Calculated properties

1. La4Rh2Au5 [P2/m]: r²SCAN states at the Fermi level 0.45 per eV per atom